DFT results

Formula; Space group; System; Theory; Remark; Result
strontium zinc selenide (SrZnSe2); P3m1; at 0.5 GPa; GLLB-SC; -; direction-averaged hole mass m_h (harmonic mean) 0.759 mₑ
alpha-quartz GeO2; -; -; rigid-ion Morse (force field); -; minimum optical phonon frequency ω_min at the Γ point (imaginary modes negative) 103.3 cm^-1
B2 NiAl; Pm-3m; -0.5% biaxial strain in the (001) plane; PBE; -; minimum optical phonon frequency ω_min at the Γ point (imaginary modes negative) 290.5 cm^-1
AsIPb2; Amm2; -; WC; doubtful: it includes the strain energy of another functional's geometry; formation enthalpy -0.1 eV/atom